Calculated properties

According to r2SCAN+rVV10, the I-42m Zr3GeO8(001)/P41212 SiO2(001) interface has a shortest distance across the interface of 1.65 angstrom and an interface dipole of -1.03 eV.